Compound  Space group  Theory  DOS at the Fermi level [per eV per atom]
Ti4Ta2Nb2W  P-1  DFT-r2SCAN  1.36
Ba2RhPd3Ge4  P-4m2  DFT-r2SCAN  0.59
Nb5Sn2Ge  I4/mcm  DFT-r2SCAN  0.55
intermetallic Y2Co15Cu2  R-3m  DFT-r2SCAN  0.67
zinc silicide Zn8Si  I4/mmm  DFT-r2SCAN  0.28
aluminum germanide AlGe  Cm  DFT-r2SCAN  0.19
manganese nickel germanide Mn2Ni3Ge  R-3m  DFT-r2SCAN  0.62
intermetallic Ti8AlSn2  C2/m  DFT-r2SCAN  0.70